First-principles data

Formula, System, Functional, Remark, Result
isolated ZnO(110) slab of 10 cation planes built from the B1 (Fm-3m) phase, "(2×2) cell, 5 H₂O(ads)/51 Å² on each side", r²SCAN+rVV10, not checked against measurements; some molecules are loosely bound and turn easily; sensitive to the arrangement of H; the k-mesh can miss a band edge, E_vac − E_CBM(bulk) averaged over both faces 3.74 eV
a free-standing (101) film of 8 cation layers cut from polar orthorhombic (Pca21) HfO2, "polar axis c, at -1.5% biaxial strain, bare", r²SCAN+rVV10, not checked against measurements; it may have no barrier to the lower form; only metastable; the k-mesh can miss a band edge, "bulk-based EA of the positively polarized surface 0.44 eV; χ (bulk CBM, P⁻ surface) 3.30 eV"
free-standing (010) slab of polar orthorhombic (Pca21) Hf₀.₅Zr₀.₅O₂ with 8 cation layers, "[001] polar axis, Hf and Zr on alternating atomic planes, H₂O adsorbed on both surfaces at 2 per 27 Å² each", one-shot HSE06 on r²SCAN+rVV10 orbitals and geometries, not checked against measurements; sensitive to the arrangement of H; the k-mesh can miss a band edge, E_vac − E_CBM(bulk) averaged over both faces 2.16 eV